CO adsorbed on Si-terminated PtSi(011) (axes b < a < c) precovered with 15.8 Si per nm², supercell area of 1.58 nm² by rev-vdW-DF2 (remark: the surface itself rearranges; the search may have missed a lower arrangement of the layer) -> shortest C-Si distance (adsorbate C, surface Si) 1.86 Å, shortest O-Si distance (adsorbate O, surface Si) 1.69 Å, C–O bond distance in the adsorbate 1.51 Å
a parallel bilayer of GaS in AbbA AbbA stacking, at +2% biaxial strain, sites lettered from the bottom, anions in capitals by optB86b-vdW (remark: not checked against measurements) -> total energy minus that of the AbbA BccB stacking sequence 71.57 meV per unit cell, vertical distance between the nearest atomic planes of adjacent layers 3.731 Å